Calculations on a zinc atom occupying an indium lattice site in wolframite indium orthotantalate (1 of 4 replaced) with DSH yield a calculated E_gap (HOMO-LUMO) of 0.000 eV, a total spin moment m_s of the cell of 1 μ_B and a max. atomic spin moment m_s of 0.183 μ_B.